Computed values

Formula; System; Theory; Remark; Reaction energy for chemisorption from the gas, with reaction at the surface (negative = exothermic) [eV]
SiH2Cl2 adsorbed on bare monoclinic ZrO2(001); coverage 0.93 per nm², reacted: split into SiH2 (on O and Zr) and 2 × Cl (on Zr), 2 Si-Cl bonds opened; HSE06-D3//r²SCAN+rVV10; "not checked against measurements; the surface is metastable, as it has a lower form; other products may be lower"; -4.06
F2 on bare wurtzite-structured ZnO(10-10); coverage 0.75 per nm², reacted: split into 2 × F (on Zn), 1 F-F bond opened; RPBE-D3//r²SCAN+rVV10; "not checked against measurements; the gap nearly closes, so it's sensitive to the cell and method"; -3.58
MoCl5 on the rutile TiO2 (110) surface, bare; coverage 0.87 per nm², reacted: split into MoCl3 (on O and Ti) and 2 × Cl (on Ti), 2 Mo-Cl bonds opened; HSE06-D3//r²SCAN+rVV10; "not checked against measurements; depends on the slab's thickness; other products may be lower"; -3.40
ethanethiol adsorbed on clean Ni(100); coverage 1.04 per nm², reacted: split into C2H5S (on Ni) and H (on Ni), 1 S-H bond opened; rev-vdW-DF2; "the same calculation in r2SCAN+rVV10 missed its lab check; other products may be lower"; -3.20
acetic acid adsorbed on fluorinated bixbyite Y2O3(111), with 9.3 F per nm²; coverage 0.52 per nm², reacted: split into C2H3O2 (on Y) and H (on O), 1 O-H bond opened; RPBE-D3//r²SCAN+rVV10; "not checked against measurements; one of several forms of this termination; other products may be lower"; -1.05
Zr(NEtMe)4 adsorbed on fluorinated rutile SnO2(110), with 4.7 terminal F and 4.7 bridging F per nm²; coverage 0.58 per nm², reacted: its Zr on 2 F, rearranged, and in the adsorbate 1 N-N bond formed; rev-vdW-DF2//r²SCAN+rVV10; "not checked against measurements; electrons probably enter the slab's conduction band, so it's sensitive to the cell and method; depends on the slab's thickness; other products may be lower"; -4.11
NO adsorbed on bare Al(111); coverage 0.91 per nm², reacted: split into N (on Al) and O (on Al), 1 N-O bond opened; RPBE; "the same calculation in r2SCAN+rVV10 missed its lab check; other products may be lower"; -6.10
atomic N adsorbed on GaN(0001), with H on three in four of the top Ga atoms; coverage 0.95 per nm², reacted: NH2 (with H2 from the surface, on Ga); RPBE-D3//r²SCAN+rVV10; "not checked against measurements; the slab has an unscreened polarization field; other products may be lower"; -4.95
NH2 adsorbed on α-cristobalite SiO2(101) with 4.9 OCH3 per nm²; coverage 0.61 per nm², reacted: split into CH4N (with CH3 from the surface, unbound) and H (on O), 1 N-H bond opened; rev-vdW-DF2//r²SCAN+rVV10; "not checked against measurements; other products may be lower"; -1.07
BCl3 on the bare (11-20) face of 4H-SiC; coverage 0.93 per nm², reacted: split into BCl2 (on C and Si) and Cl (on Si), 1 B-Cl bond opened; rev-vdW-DF2//r²SCAN+rVV10; "the same calculation in r2SCAN+rVV10 missed its lab check; other products may be lower"; -3.21
SiMe3Cl adsorbed on hydroxylated α-Al2O3(1-102), with 4.1 terminal OH and 4.1 bridging OH per nm²; coverage 0.82 per nm², reacted: split into SiC3H9 (on O) and Cl (on Al), 1 Si-Cl bond opened; rev-vdW-DF2//r²SCAN+rVV10; "not checked against measurements; other products may be lower"; -1.51
GaMe3 adsorbed on Si(100)-(2×1), with one Br on each dimer atom; coverage 0.85 per nm², reacted: split into GaC2H6Br (with Br from the surface, unbound) and CH3 (on Si), 1 Ga-C bond opened; RPBE-D3//r²SCAN+rVV10; "not checked against measurements; other products may be lower"; -1.24